First-principles data

Compound & Symmetry & System & Method & Remark & Result \\
\hline
SiO₂(101) (α-cristobalite, 4.9 single silanols/nm²) & - & reaction Zn-O-H* + TiCl4 → Zn-O-TiCl3* + HCl (next cycle's ligand exchange; following O-H* + ZnMe2 → O-ZnMe* + CH4 and then O-ZnMe* + H2O → O-Zn(OH)* + CH4; the grafted Zn is bonded to one O and one OH of the surface), 1.63 nm² supercell & HSE06-D3(BJ)//r2SCAN+rVV10 with a ωB97M-V cluster correction & r2SCAN+rVV10 missed its lab check on barriers; other bonds change too & activation barrier (from the start of the path) 1.01 eV; transition-state energy (relative to the separated reactants) -0.71 eV; reverse barrier (from the adsorbed products) 0.24 eV; overall barrier (largest rise from any state to a later one, desorption included) 1.04 eV \\
uncovered (110) surface of GeO₂ with the rutile structure & - & ordered monolayer of the alcohol C4H10O (R-OH → RO* + H*, R = butyl, H* on a surface anion), molecular coverage 2.8 nm⁻², 1 per periodic cell & r2SCAN+rVV10 on rev-vdW-DF2 geometries & not checked against measurements; sensitive to the slab's thickness & reaction energy per molecule (from the uncoated surface and the gas, negative if favourable) -2.02 eV \\
In₃AlAs₄ & P4̄3m, No. 215 & Se_As, atomically ordered alloy, each species in equilibrium with its pure elemental phase & rev-vdW-DF2 with HSE06 band edges & not checked against measurements & formation energy with Fermi level in mid gap -0.66 eV; most stable charge with Fermi level in mid gap 1 e \\
amorphous multicomponent oxide with In, Ga and Zn cations in a mole ratio of 2:3:1 & - & Ga atom (bonded to 5 O; 3.76 Å from the defect) at an O vacancy (charge +2; the missing O was bonded to 1 In and 2 Ga; nearest metals Ga at 1.9 Å, Ga at 2.3 Å, In at 2.5 Å, In at 3.0 Å and Ga at 3.2 Å) & HSE06 on r2SCAN geometries & such values missed their lab check; a learned potential made the glass & quadrupole coupling C_Q of ⁷¹Ga 9.6 MHz \\
adsorbate-free Mo(110) & - & surface Mo atom (bonded to 10 Mo, and to N of the adsorbate; 0.1 Å above the adsorbate-free surface's top heavy atom; one of 5 alike) beside reacted W(NtBu)2(NMe2)2 (split into C10H24N3W (on Mo) and C2H6N (on Mo)), adsorbed at an areal density of 0.65/nm² & r2SCAN ΔSCF on r2SCAN+rVV10 geometries & its lab check passed, but had no case like this; other products may be lower & core-level Mo 3d5/2 binding energy (from the Fermi level, calibrated to one measured line) 227.86 eV; core-level Mo 3d5/2 binding-energy shift (relative to the substrate's own line) -0.04 eV; initial-state part of the Mo 3d5/2 shift (relative to the substrate's own line) 0.09 eV; final-state (screening) part of the Mo 3d5/2 shift (relative to the substrate's own line) -0.13 eV \\
gas-phase abstraction Cu(P(CH3)3)(acac) + H → Cu(CH3C(O)CHC(CH2)O)(P(CH3)3) + H2 & - & acac: acetylacetonate & transition-state theory with Eckart tunneling on PW6B95-D3(BJ)//ωB97X-D3(BJ) & not checked against measurements & log10 of the rate constant in cm³ molecule⁻¹ s⁻¹ (100 °C, high-pressure limit) -13.1; log10 of the rate constant in cm³ molecule⁻¹ s⁻¹ (200 °C, high-pressure limit) -12.7; log10 of the rate constant in cm³ molecule⁻¹ s⁻¹ (300 °C, high-pressure limit) -12.3; log10 of the rate constant in cm³ molecule⁻¹ s⁻¹ (400 °C, high-pressure limit) -12.0 \\
AuAl₂ & Fm3̄m, No. 225 & free-standing [110] nanowire (d = 1.16 nm), 25 atoms/cell, cell formula Al₁₆Au₉, 300 K, I ∥ wire axis & PBEsol + non-self-consistent spin-orbit coupling on rescaled r2SCAN geometries & not checked against measurements & ballistic conductance 5.43 G₀; ballistic conductance per cross-sectional area 0.397 ×10¹⁵ S/m²; ratio to the bulk's ballistic conductance per area 0.596; ratio to the bulk's conductivity (at the same constant relaxation time) 0.282 \\
pristine β-Si₃N₄(0001) & - & surface Si atom (bonded to 3 N, and to C of the adsorbate; 0.2 Å below the adsorbate-free surface's top heavy atom) beside intact adsorbed HfCp(NMe2)3, adsorbed at an areal density of 0.67/nm² & r2SCAN+rVV10 & the surface is metastable, as it has a lower form; partly dissociated, with a bond stretched by over 18%; at best metastable, as a reacted form is lower & shortest bond length Si-N 1.70 Å; longest bond length Si-N 1.83 Å; bond length Si-C (to the adsorbate) 1.92 Å \\
unsupported 8-cation-layer (011) slab cleaved from ferroelectric o-HfO₂ (Pca21) & - & polar axis [001], 1 added O (peroxo) per side per 37 Å² cell & r2SCAN on r2SCAN+rVV10 geometries & not checked against measurements; includes the effect of the field from its faces' net charge; the bare film is only metastable; it may have no barrier to the lower form; only metastable & energy change from the bare film (per O added as a peroxide, taking up O2, negative if favorable) 0.108 eV \\
Ru(0001), with a full layer of H in fcc hollows & - & C atom (in C8H23N2Si; bonded to 3 H and C; 3.9 Å above the adsorbate-free surface's top heavy atom; one of 2 alike) of reacted SiH2(NEt2)2 (turned into C8H23N2Si (with H from the slab, on Ru)), coverage 0.63 per nm² & r2SCAN ΔSCF on r2SCAN+rVV10 geometries & not checked against measurements; other products may be lower; the hole is probably overscreened in this small cell & core-level C 1s binding-energy shift (relative to C bonded to 3 H and C in gaseous SiH2(NEt2)2, after adding the adsorbate-free surface's work function) -0.30 eV; final-state (screening) part of the C 1s shift (relative to C bonded to 3 H and C in gaseous SiH2(NEt2)2, after adding the adsorbate-free surface's work function) -1.52 eV \\
near-interface Hf-O bond in amorphous HfO₂ on 1L WS₂ & - & 2.2 Å into the amorphous HfO2 from interface 1, total charge 0, reaction: Hf-O + HF → Hf-F + H-O & RPBE & one path at one site in one model; a doubtful saddle; no saddle lies above both ends; not checked against measurements & reverse barrier 1.34 eV \\
4H-SiC & P6₃mc, No. 186 & Al_C, 4H host, Al at a hexagonal C site (off-site relaxed, interstitial + vacancy-like), charge +3, 2 unpaired electrons, without free-carrier scattering, averaged over all directions & PBEsol (partly with r2SCAN force constants) + T-matrix and Boltzmann transport & the same calculation in r2SCAN missed its lab check on dopants that give free carriers; the defect's scattering is probably a little low; leaves out scattering by the defect's spin or reorientation; from a small supercell, whose images affect the defect strongly & threshold defect concentration (lowering the lattice thermal conductivity at 300 K by 10%) 1.2e+18 cm⁻³; threshold defect concentration (lowering the lattice thermal conductivity at 300 K by 50%) 2.2e+19 cm⁻³ \\
O vacancy with 2 added F atoms near the amorphous HfO₂/amorphous Al₂O₃ interface & - & 0.1 angstroms inside the Al₂O₃ (amorphous) from interface 1 & DFT (r2SCAN) & one site in one model; includes a wider rearrangement of the stack; involves a charge at which the stack's own anions bond to each other; its depth differs with its charge; the same calculation in HSE06 missed its lab check & transition level above valence band of amorphous HfO2 (+2/0) 0.48 eV \\
bare bixbyite In2O3(111) & - & recoil ejection of O from the surface, O bonded to 4 In atoms of the slab and 1.36 Å lower than the highest atom, initial velocity along the outward normal, 1.78 nm² supercell, T = 0 K & DFT (r2SCAN) & - & mean length of its O-In bonds to the surface (before the kick) 2.27 Å; Bader charge of the kicked O (before the kick) -1.27 e; mean Bader charge of the In bonded to it (before the kick) 1.88 e \\
Ge & - & C_Ge–Fᵢ complex, at the measured lattice, charge -1, C2v symmetry, local vibrational mode: the highest of 3 & DFT (r2SCAN) & the cell may be too small & share of the mode's kinetic energy (on the defect's C) 0.94; share of the mode's kinetic energy (on the defect's F) 0.03; angle of the motion from a ⟨100⟩ direction (for the defect's C) 0 degrees \\
gas-phase formation of NbH₄F and SiH₃F from NbH₃F₂ and SiH₄ via ligand exchange & - & - & ωB97M-V//ωB97X-D3(BJ) & not checked against measurements & reaction enthalpy at 298 K 105.1 kJ/mol; Gibbs energy of reaction at 100 °C and 1 bar 95.9 kJ/mol; Gibbs energy of reaction at 200 °C and 1 bar 93.5 kJ/mol; Gibbs energy of reaction at 300 °C and 1 bar 90.9 kJ/mol; Gibbs energy of reaction at 400 °C and 1 bar 88.4 kJ/mol \\
a shorted capacitor of polar (Pca21) Hf0.5Zr0.5O2 (001) between Mo(110) electrodes & - & 8 cation planes thick, ordered alloy, bcc Mo strained to fit the film, single domain, polarization counted from cubic fluorite, with Sn in place of all the outermost cations at its top interface, polarized toward the top interface, at the interface that the polarization points away from & r2SCAN+rVV10 & not checked against measurements; an interface reacted & areal density of contacts from the film's O to the electrode's Mo 18.9 per nm²; shortest length of contacts from the film's O to the electrode's Mo 2.07 Å; mean length of contacts from the film's O to the electrode's Mo 2.19 Å; areal density of contacts from the film's Zr to the electrode's Mo 13.9 per nm²; shortest length of contacts from the film's Zr to the electrode's Mo 2.94 Å; mean length of contacts from the film's Zr to the electrode's Mo 3.41 Å \\
amorphous multicomponent oxide with In, Ga and Zn cations in a mole ratio of 1:4:1 & - & Ga atom (bonded to 4 O; 2.36 Å from the defect) at interstitial H (charge -1; as a hydroxyl; nearest metals Zn at 2.4 Å, Ga at 2.4 Å, Ga at 2.4 Å, Ga at 2.5 Å and Ga at 2.7 Å) & LAK on r2SCAN geometries & such values missed their lab check; a learned potential made the glass; metals trap two of the electrons, and in HSE06 such forms are almost never as stable as charge +1; includes a lasting rearrangement of the glass & quadrupole coupling C_Q of ⁷¹Ga -17.2 MHz \\
AlN & - & O_N–Ti_Al complex, charge +1, spin 1/2, about Cs symmetry, nucleus: Al with 4 N at 1.89 to 1.90 Å, 3.18 Å from the atom with the most spin, mean of 2 alike & hybrid DFT (HSE06) & the isotropic part lacks core polarization & principal ²⁷Al hyperfine value (smallest in size) 2.59 MHz; principal ²⁷Al hyperfine value (middle in size) 3.45 MHz; principal ²⁷Al hyperfine value (largest in size) 5.01 MHz \\
AlCl3 adsorbed on Al/Ni-terminated NiAl(110) precovered with 1.2 iPr-dad per nm² & - & 1.64 nm² cell, iPr-dad: 1,4-diisopropyl-1,4-diazabutadiene & rev-vdW-DF2 & this method missed its lab check on clean surfaces & adsorption energy (negative if bound) -2.08 eV \\
amorphous indium zinc oxide with an atomic In:Zn ratio of 1:1 & - & In atom (with a share of the trapped electrons; neighbours O at 2.10, 2.16, 2.24 and 2.61 Å; H at 2.42 Å; nearest metal Zn at 2.63 Å; 1.6 Å from the defect) at an O vacancy with one H 2.0 Å away (charge -1; as H on metal; the missing O was bonded to 1 In and 3 Zn; the metals nearest to the vacant site are In at 1.6 Å, Zn at 1.9 Å, Zn at 2.1 Å, Zn at 2.6 Å and Zn at 3.3 Å) & DFT (r2SCAN) & such values missed their lab check, which had only other elements; a learned potential made the glass; it may ionize in a larger cell; metals trap two of the electrons, and in HSE06 such forms are almost never as stable as charge +1 & quadrupole coupling C_Q of ¹¹⁵In -326 MHz; field-gradient asymmetry η 0.59 \\
clean Al(111) + 3.6 O/nm² & - & recoil ejection of O from the surface, primary knock-on atom O in the topmost position, 3 O–Al bonds to the slab, directed along the normal toward vacuum, 0.83 nm² cell, 0 K & r2SCAN molecular dynamics & this method missed its lab check on differences between elements' cohesive energies & threshold recoil energy 9.06 eV; ratio of the threshold recoil energy to the frozen-atom removal energy 1.14 \\
HfS₂ in space group P-3m1 doped to 6.2×10²⁰ cm⁻³ with Cl on the S sublattice (2.08% of sites) & - & bulk layered host at its undoped r2SCAN+rVV10 lattice constants, regularly spaced neutral dopants, without spin-orbit effects & HSE06 on r2SCAN+rVV10 geometries & this method missed its lab check & optical effective mass (undoped host with as many electrons in rigid bands) 0.663 m_e; unscreened plasma energy (undoped host with as many electrons in rigid bands) 1.14 eV \\
transition structure for formation of SiHCl₂CH₃ and Ga(CH₃)₂Cl via gas-phase ligand exchange of SiHCl₃ with Ga(CH₃)₃ & - & reaction path with spin multiplicity 1 & ωB97X-D3(BJ) & - & Ga-Cl distance (forming bond) 2.34 Å; Ga-Cl Mayer bond order (forming bond) 0.51 \\
bare monoclinic WO3(001) & - & band of the symmetric Mo-O stretch of O bonded to Mo and W (one mode per cell) at the reacting site after the step MoO2Cl2 → MoO2Cl* + Cl*, 1.1 nm² cell & r2SCAN+rVV10 & such values missed their lab check in r2SCAN+rVV10; the product may have lower forms & harmonic wavenumber 940 cm-1 \\
amorphous multicomponent oxide with In, Ga and Zn cations in a mole ratio of 5:1:6 & - & O atom (of a hydroxyl; neighbours Zn at 1.94 Å (which has 4 O), Zn at 1.95 Å (3 O); H at 0.976 Å; 0.98 Å from the defect) at interstitial H (charge -1; as a hydroxyl; nearest metals Zn at 2.5 Å, Zn at 2.6 Å, Ga at 2.6 Å, Zn at 2.7 Å and Zn at 3.0 Å) & HSE06 ΔSCF on r2SCAN geometries & a learned potential made the glass; it may ionize in a larger cell; metals trap two of the electrons, and in HSE06 such forms are almost never as stable as charge +1; includes a lasting rearrangement of the glass; without the cell's charged background, about 0.2 eV higher per unit of positive charge & core-level O 1s binding-energy shift (relative to its element's mean in the defect-free film) 0.45 eV \\
splitting of Si(CH₃)₂(NH₂)-NHSiH₃ (model cluster for SiCN) at its Si–N bond by the HF₂⁻ anion together with the NH₄⁺ cation in aqueous medium & - & 1 M pre-complexed etchant, +3 explicit H2O, associative route & LC-ωPBE-D3(BJ)/SMD//B3LYP-D4 & this method missed its lab check; the change with temperature is unreliable; probably overstates the barrier, as another protonated group would leave first; ωB97M-V's Si-N barriers are far below those from measured etch rates & log10 of the Eyring rate per bond in s⁻¹ (80 °C, 1 mol/L of preassociated etchant) 7.5 \\
monoclinic ZrO2 & P21/c & C on O's site next to C on O's site, charge +1, at a 3-fold site of O, C1 symmetry, local vibrational mode: the only one, mainly a stretch of C-C & DFT (r2SCAN) & its lab check passed, but had no case like this & harmonic wavenumber 1651 cm-1; harmonic wavenumber (¹³C in place of ¹²C at both of the defect's C) 1586 cm-1 \\
alpha-Al₂O₃ & - & Be_Al, charge 0, spin 1/2, about C1 symmetry, nucleus: Al with 6 O at 1.82 to 1.97 Å, 1.87 Å from the atom with the most spin & hybrid DFT (HSE06) & - & quadrupole coupling eQVzz/h of ²⁷Al -2.21 MHz; field-gradient asymmetry η 0.25; net spin on the atom (in its Voronoi cell) -0.008 electrons; net s spin on the atom (in its PAW sphere) -0.003 electrons; net p spin on the atom (in its PAW sphere) -0.005 electrons; net d spin on the atom (in its PAW sphere) -0.001 electrons \\
O at the coincidence interface of Cu(111) with two sheets of 2H-MoS2 & - & areal solute density 1/1.04 nm⁻², commensurate 19:12 surface cells, θ = 6.6°, ε(MoS₂) = -0.2%, -0.2% & RPBE+D4 & the same calculation in r2SCAN missed its lab check; an idealized interface, with no sites tried inside the MoS2 & Rice-Wang change in the work of separation per solute atom (negative if embrittling) (solute on the Cu fracture surface) -1.26 eV \\
surface reaction IrF₆_ads → IrF₅_ads + F_ads on Ir(211) with 7.3 × 10¹⁴ cm⁻² of preadsorbed CO & - & surface cell area 1.09 nm² & harmonic transition-state theory on optB88-vdW//rev-vdW-DF2 & the same calculation in rev-vdW-DF2 missed its lab check on clean surfaces' barriers; the layer has a lower arrangement that the search missed; the barrier may be too high, as the path starts above the reactants' lowest state; the layer rearranges into a higher form than its reference, and a lower one may exist; may be too fast, as any rise to the separated fragments isn't counted & log10 of the forward rate constant in s⁻¹ (200 °C) 4.7; log10 of the forward rate constant in s⁻¹ (300 °C) 6.0; log10 of the forward rate constant in s⁻¹ (400 °C) 7.0 \\
interphase-boundary diffusion of Al along the coincidence-matched Cu(111)/Ti(0001) interface & - & 4:3 coincidence cell, rotation angle 30°, Ti strained by -0.6% and -0.6% & DFT (r2SCAN) & this method missed its lab check; an idealized interface; may depend on the cell's width & activation energy in the easiest direction minus the bulk's -0.35 eV; activation energy in the easiest direction minus the bulk's, plus the segregation energy -0.37 eV \\